DFT-LDA run on TiCr2 (space group Fd-3m), As substituting for Cr, 1 in 16 (remark: doubtful: the average over energy may be far from the value at the Fermi level itself, and can even change the other way) finished: D(E) averaged from about 0.4 eV below to about 0.4 eV above EF = 0.811 states/eV per atom
GGA-PBEsol run on YSi2 (space group No. 191), platinum substitutional on silicon, 1 in every 16 substituted finished: D(E) averaged from about 0.4 eV below to about 0.4 eV above EF = 0.416 states/eV per atom